First-principles data

Crystal, Case, Functional, Bilayer binding energy [J/m²]
GaTe, "freestanding sheet, bilayer, parallel stacking, Te over Ga", PBE+D3, 0.258
Bi2SeTe2, "sheet, two layers, turned 180°, Te over Te", PET-OMAD-S+D3(BJ) (machine-learned potential), 0.381
GeSe, "freestanding sheet, parallel-stacked bilayer, Ge on top of Ge", LDA, 0.211
InS, "sheet, two layers, parallel, S over S", SevenNet-0+D3(BJ) (machine-learned potential), 0.157